Simulation summary

With r²SCAN, we obtain for Ti₂ScB₄C (space group R3̄m) a crystal density of 4.29 g/cm³, a crystal binding energy relative to isolated atoms of 6.72 eV atom⁻¹ and an electronic DOS g(E_F) of 0.208 per eV per atom.
With GGA-PBEsol, we obtain for AlMoTi₂ (space group Fm3̄m) a crystal density of 5.84 g/cm³ and an electronic DOS g(E_F) of 0.79 per eV per atom.
With r2SCAN+rVV10, we obtain for ZrBr (space group R3̄m) a crystal density of 5.66 g/cm³, an E_hull (compound itself excluded from the hull) of -55 meV/atom, a crystal binding energy relative to isolated atoms of 4.91 eV atom⁻¹ and an electronic DOS g(E_F) of 0.16 per eV per atom.
With r²SCAN, we obtain for Ti5Pb3O (space group P63/mcm) a crystal density of 9.22 g/cm³, an E_hull (compound itself excluded from the hull) of 86 meV/atom, a crystal binding energy relative to isolated atoms of 4.52 eV atom⁻¹ and an electronic DOS g(E_F) of 0.67 per eV per atom.